Computed values

DFT-LDA run on CoGaGe in F-43m finished: incompressibility = 152 GPa